reaction Ni(tmeda)Cl2* + Al* → Ni(tmeda)Cl* + AlCl* on Al/Ni-terminated NiAl(110) precovered with 12.2 Al per nm², 1.64 nm² cell, tmeda: tetramethylethylenediamine by harmonic transition-state theory on rev-vdW-DF2 (remark: this method missed its lab check on clean surfaces' barriers; an adsorbed state may be short-lived; it may split as it lands; the surface itself rearranges; may be too fast, as any rise to the separated fragments isn't counted) => common logarithm of the rate constant of the forward reaction in s⁻¹ per site, at 200 °C and unit coverages 8.0, common logarithm of the rate constant of the forward reaction in s⁻¹ per site, at 300 °C and unit coverages 8.7, common logarithm of the rate constant of the forward reaction in s⁻¹ per site, at 400 °C and unit coverages 9.2
on-surface decomposition of Al(N(CH3)2)3I* to Al(N(CH3)2)2I* and N(CH3)2* on the Al-terminated D023 ZrAl3(110) slab by harmonic transition-state theory on rev-vdW-DF2 (remark: this method missed its lab check on barriers) => log10 of the forward rate constant in s⁻¹ at 200 °C 8.7, log10 of the forward rate constant in s⁻¹ at 300 °C 9.2, log10 of the forward rate constant in s⁻¹ at 400 °C 9.6, log10 k_b (s⁻¹ per site, unit coverages) at 300 °C -1.9
ligand dissociation step Rh(hfac)(CO)2(a) → Rh(CO)2(a) + hfac(a) at the (100) face of Rh, hfac: hexafluoroacetylacetonate by harmonic transition-state theory on optB88-vdW//rev-vdW-DF2 (remark: the same calculation in rev-vdW-DF2 missed its lab check on barriers; the saddle has no imaginary mode on a rigid slab; the barrier may be too low, as DFT didn't follow the whole path) => log10 of the forward rate constant in s⁻¹ at 200 °C 3.9, log10 of the forward rate constant in s⁻¹ at 300 °C 5.5, log10 of the forward rate constant in s⁻¹ at 400 °C 6.7, log10 k_b (s⁻¹ per site, unit coverages) at 300 °C 5.5, log10 of the reactive uptake coefficient per gas-surface collision at T = 300 °C 0.0
the reaction SiClF3* → SiF3* + Cl* on Si-terminated HfSi(210) (axes b < c < a) by harmonic transition-state theory on r²SCAN+rVV10//rev-vdW-DF2 (remark: the same calculation in rev-vdW-DF2 missed its lab check on barriers) => log10 of the forward rate constant in s⁻¹ at 200 °C 10.0, log10 of the forward rate constant in s⁻¹ at 300 °C 10.4, log10 of the forward rate constant in s⁻¹ at 400 °C 10.6, log10 k_b (s⁻¹ per site, unit coverages) at 300 °C -1.2, log10 of the reactive uptake coefficient per gas-surface collision at T = 300 °C -1.2
reaction Ru(C2H5)Cp(CO)2* → Ru(C2H5)(CO)2* + (Cp)* on Ru(0001) precovered with 3.1 C2H5 per nm², A = 1.59 nm² by harmonic transition-state theory on rev-vdW-DF2 (remark: this method missed its lab check on clean surfaces' barriers; the barrier may be too high, as the path starts above the reactants' lowest state; the path may rise further; only an estimate, as no saddle converged; may be too fast, as any rise to the separated fragments isn't counted) => log10 of the forward rate constant in s⁻¹ at 200 °C 5.9, log10 of the forward rate constant in s⁻¹ at 300 °C 7.2, log10 of the forward rate constant in s⁻¹ at 400 °C 8.2
TiCl4 + H → TiCl3 + HCl reaction with all species adsorbed on Si/Ti-terminated Ti5Si3(0001) by harmonic transition-state theory on optB88-vdW//rev-vdW-DF2 (remark: the same calculation in rev-vdW-DF2 missed its lab check on barriers; the program warned about an electronic state; a much lower path may exist; the path's real top is probably higher; only an estimate, as no saddle converged) => common logarithm of the rate constant of the forward reaction in s⁻¹ per site, at 200 °C and unit coverages -13.4, common logarithm of the rate constant of the forward reaction in s⁻¹ per site, at 300 °C and unit coverages -8.6, common logarithm of the rate constant of the forward reaction in s⁻¹ per site, at 400 °C and unit coverages -5.2, log10 k_b (s⁻¹ per site, unit coverages) at 300 °C 3.2
decomposition of SiCl3OC(CH3)(CHC(CH3)(O))* into SiCl2OC(CH3)(CHC(CH3)(O))* and Cl* on the Sc/Si termination of ScSi(010) (c < a < b axis convention) by harmonic transition-state theory on r²SCAN+rVV10//rev-vdW-DF2 (remark: the same calculation in rev-vdW-DF2 missed its lab check on barriers; a lower, chelated state may have been missed; it probably has a faster way to split) => log10 of the forward rate constant in s⁻¹ at 200 °C 10.7, log10 of the forward rate constant in s⁻¹ at 300 °C 11.1, log10 of the forward rate constant in s⁻¹ at 400 °C 11.4
splitting of surface-bound SiH3Cl into adsorbed SiH2Cl and one hydrogen adatom on the silicon-terminated (112) face of tetragonal MoSi2 precovered with 5.6 iodine atoms per square nanometer, A = 1.24 nm² by harmonic transition-state theory on optB88-vdW//rev-vdW-DF2 (remark: the same calculation in rev-vdW-DF2 missed its lab check on clean surfaces' barriers; the surface itself rearranges; the layer rearranges into a higher form than its reference, and a lower one may exist; the search may have missed a lower arrangement of the layer) => log10 of the forward rate constant in s⁻¹ at 200 °C -1.5, log10 of the forward rate constant in s⁻¹ at 300 °C 0.7, log10 of the forward rate constant in s⁻¹ at 400 °C 2.3, log10 of the reactive sticking probability at 300 °C, assuming no blocking by the layer -11.8